With r2SCAN+rVV10, we obtain for polar orthorhombic (Pca21) HfO2 with Ca on 3.12% of the cation sites and compensating vacancies on 1.56% of the O sites (clamped to the polar phase's (001) plane at -3% biaxial strain, in its own lowest orientation, one quasi-random Hf31CaO63 cell) (remark: not checked against measurements) a calculated band gap (counting any defect levels) of 4.07 eV.